1. KLiNbO₆Ta in R3, No. 146: r²SCAN+rVV10 (remark: doubtful: it includes the strain energy of another functional's geometry) KLiTa₂O₆–KLiNb₂O₆ mixing energy (R3 endmembers as reference) 2.980 meV per atom